{"compound": "Pb4SnSTe4", "space_group": "#160", "method": "HSE06", "remark": "doubtful: it includes the strain energy of another functional's geometry", "formation energy [eV/atom]": -0.43}
{"compound": "Hf3AgGa2 intermetallic", "space_group": "#123", "method": "optPBE-vdW", "formation energy [eV/atom]": -0.25}